Calculated properties

Mg5MnS6 (magnesium manganese sulfide) (No. 12), neutral vacancy on the magnesium sublattice (VMg) (site 2 of 3), 36-atom cell by r²SCAN+rVV10 => net spin moment of the cell 13 μB, largest spin moment on one atom 4.476 μB
Zr3GeO8 (No. 121), germanium-site iron (FeGe), 1 in 4 by DFT (r2SCAN) => net spin moment of the cell 4 μB, largest spin moment on one atom 3.181 μB
CsMg4As3 (cesium magnesium arsenide) (No. 123), neutral vacancy on the arsenic sublattice (VAs) (8-fold site), 32-atom cell by TASK (remark: doubtful) => net spin moment of the cell 1.004 μB
Rb2OsF2Br4 (No. 12), osmium-site tantalum (TaOs), 1 in 4 by DFT (r2SCAN) => net spin moment of the cell 6.991 μB, largest spin moment on one atom 1.146 μB
xenotime-type scandium orthoarsenate, arsenic-site silicon (SiAs), 25% Si by DFT (LDA) => net spin moment of the cell 0.994 μB, largest spin moment on one atom 0.162 μB
Ge2N2O (No. 8), germanium-site rhodium (RhGe), 1 in 12 by DFT (r2SCAN) => net spin moment of the cell 1 μB, largest spin moment on one atom 0.484 μB
Sr2SnO4 (P42/ncm), Mn substituting for Sn, 1 in 4 by DFT (PBEsol) => net spin moment of the cell 3 μB, largest spin moment on one atom 2.506 μB
Al7P6As (No. 160), neutral vacancy on the aluminum sublattice (VAl) (site 2 of 7), 56-atom cell by DFT (r2SCAN) (remark: doubtful: the moment doesn't fit the electron count, so bands are partly filled on this k-mesh) => net spin moment of the cell 1.444 μB, largest spin moment on one atom 0.239 μB
SrSiO3 (strontium metasilicate) (No. 221), silicon-site rhodium (RhSi), 1 in 8 by AM05 => net spin moment of the cell 1 μB, largest spin moment on one atom 0.420 μB
LaYCu2O4 (lanthanum yttrium copper oxide) (No. 164), oxygen-site nitrogen (NO) (site 2 of 2), 1 in 16 by WC => net spin moment of the cell 1 μB, largest spin moment on one atom 0.436 μB
ordered inverse spinel dimagnesium titanate, titanium-site tungsten (WTi), 1 in 4 by PBEsol+U => net spin moment of the cell 2 μB, largest spin moment on one atom 0.600 μB
N2S3Cl2, As substituting for S (site 3 of 3) in a sheet, 1 in 15 by DFT (r2SCAN) => net spin moment of the cell 1 μB, largest spin moment on one atom 0.148 μB
SrRu2O6 (P-31m), Y substituting for Ru, 16.7% Y by OFR2 (remark: doubtful: the moment doesn't fit the electron count, so bands are partly filled on this k-mesh) => net spin moment of the cell 1.238 μB, largest spin moment on one atom 1.315 μB
LaAgCdP2 (P3m1), neutral P vacancy (next to 3 Ag, 1 Cd and 3 La), 45-atom cell by r²SCAN+D3(BJ)-ATM (remark: doubtful) => net spin moment of the cell 0.250 μB, largest spin moment on one atom 0.027 μB
Ba2ZrTiO6 (barium zirconium titanium oxide) (No. 99), titanium-site antimony (SbTi), 1 in 4 by PBEsol+SOC (remark: doubtful: the moment doesn't fit the electron count, so bands are partly filled on this k-mesh) => net spin moment of the cell 0.734 μB, largest spin moment on one atom 0.405 μB, largest orbital moment on one atom, in size 0.014 μB
BaCdP2O7 (barium cadmium diphosphate) (No. 2), neutral phosphorus-on-cadmium antisite (PCd), 44-atom cell by DFT (LDA) => net spin moment of the cell 1 μB, largest spin moment on one atom 0.703 μB
Sr4CaS5 (strontium calcium sulfide) (No. 139), neutral vacancy on the sulfur sublattice (VS) (next to 4 Ca and 2 Sr), 30-atom cell by DFT (r2SCAN) => net spin moment of the cell 0.000 μB, largest spin moment on one atom 0.000 μB
chalcopyrite zinc germanium diphosphide, germanium-site rhenium (ReGe), 1 in 8 by DFT (PBEsol) (remark: doubtful) => net spin moment of the cell 0.106 μB, largest spin moment on one atom 0.037 μB
Bi4Si3O12 (I-43d), Co substituting for Bi, 1 in 8 by DFT (r2SCAN) => net spin moment of the cell 4 μB, largest spin moment on one atom 2.895 μB
Ba3Sn2O7 (barium tin oxide) (No. 139), tin-site chromium (CrSn), 1 in 4 by DD-r²SCANH => net spin moment of the cell 2 μB
KCuHfS3 (potassium copper hafnium sulfide) (No. 63), neutral copper-on-hafnium antisite (CuHf), 36-atom cell by DFT (r2SCAN) (remark: doubtful: the moment doesn't fit the electron count, so bands are partly filled on this k-mesh) => net spin moment of the cell 2.602 μB, largest spin moment on one atom 0.464 μB
Sn3PtS7Se (No. 8), tin-site indium (InSn) (next to 6 S), 1 in 6 by DFT (r2SCAN) (remark: doubtful) => net spin moment of the cell 0.906 μB, largest spin moment on one atom 0.200 μB
K3PtH5 (P4/mbm), Li substituting for Pt, 1 in 4 by TASK => net spin moment of the cell 1 μB, largest spin moment on one atom 0.113 μB
marrite (AgPbAsS3), sulfur-site chlorine (ClS) (3-fold site), 1 in 12 by DFT (LDA) (remark: doubtful) => net spin moment of the cell 0.498 μB, largest spin moment on one atom 0.106 μB